r2SCAN gives trigonal RaGaSiH (space group P3m1) a zz component of the Si electric-field-gradient tensor in its principal axis system of -3.97 ×10²¹ V/m², a Si-site field-gradient asymmetry parameter of 0.00, a zz component of the H electric-field-gradient tensor in its principal axis system of 0.44 ×10²¹ V/m², a H-site field-gradient asymmetry parameter of 0.00, a magnitude of CQ(H) of 0.030 MHz and a maximum hydrogen nuclear quadrupole resonance (NQR) frequency of 0.023 MHz. r2SCAN+rVV10 gives monoclinic C8H3F2MnO5 (space group P2_1/c) a zz component of the Mn electric-field-gradient tensor in its principal axis system of -2.63 ×10²¹ V/m², a Mn-site field-gradient asymmetry parameter of 0.40, a magnitude of CQ(Mn) of 21.0 MHz and a maximum manganese nuclear quadrupole resonance (NQR) frequency of 6.12 MHz.